Calculated properties

[r²SCAN] rhombohedral CuInTe₂ (R3m, #160), neutral In vacancy defect (Vac_In), 28-atom supercell, elemental reference states: formation energy = 1.25 eV
[HSEsol] trigonal Al₃Ge₂Sc₃Zn (P31m, #157): density of states within about 0.4 eV of the Fermi level = 0.351 states/eV per atom
[r²SCAN] GeSiN2O (Pmm2), neutral Ge vacancy, 40-atom cell, from the pure elements: formation energy = 9.73 eV
[HSE06] monoclinic Cs₂Po₅ (C2/m, #12): computed band gap = 0.00 eV
[BEEF-vdW] Ti5VRh6 (Immm), (001) surface, 6.0 Å film: work function = 4.48 eV
[LDA] TiW2NbSe8 (P-6m2) (remark: doubtful: it includes the strain energy of another functional's geometry): formation energy = -0.75 eV per atom
[MACE-MPA-0 (machine-learned potential)] hexagonal CoRu₇ (P-6m2, #187): bulk modulus = 322 GPa
[HSEsol] tetragonal Ga₂MoTi₃ (P4/mmm, #123), Ga-site Al (Al_Ga), substitution level 1/8: density of states within about 0.4 eV of the Fermi level = 0.402 states/eV per atom
[BEEF-vdW] tetragonal Cu₂MoPt₉ (P4/mmm, #123), neutral Pt vacancy defect (Vac_Pt) (site 1 of 4), 48-atom supercell: density of states within about 0.4 eV of the Fermi level = 0.985 states/eV per atom
[HSE06] tetragonal Pd₅Zr₃ (P4/mmm, #123), (110) surface, d_slab = 7.3 Å: work function = 3.96 eV
[BEEF-vdW] orthorhombic BaIn₅Ir₂ (Immm, #71), (100) surface, d_slab = 10.9 Å: computed band gap = 0.00 eV
[SG4] cubic AuInSn (F-43m, #216), In-site Hg (Hg_In), substitution level 1/8 (remark: doubtful): density of states within about 0.4 eV of the Fermi level = 0.343 states/eV per atom